Computed values

[r2SCAN meta-GGA] Cu5SeS3 (R3m, No. 160): elastic shear modulus = 27 GPa, modulus of elasticity = 73 GPa